Simulation summary

PtPd2NiGe4 (space group Pm, No. 6) by RPBE -> DOS within ~0.2 eV of E_F 0.331 states/eV per atom
RhIrO4 (space group Cmmm, No. 65), under biaxial strain of +2% in the (100) plane, other dimensions fixed by PW91 -> DOS within ~0.2 eV of E_F 0.566 states/eV per atom, E(ε) − E(0) 17.07 meV/atom, average in-plane stress (tensile positive) 11.81 GPa
PdNi3Ge2Si2 (space group Pm, No. 6), under biaxial strain of +2% in the (001) plane, other dimensions fixed by GGA-PBE -> DOS within ~0.2 eV of E_F 0.321 states/eV per atom, E(ε) − E(0) 10.35 meV/atom, average in-plane stress (tensile positive) 5.875 GPa
TaMoS2Se2 (space group P-6m2) by optB88-vdW -> DOS within ~0.2 eV of E_F 0.450 states/eV per atom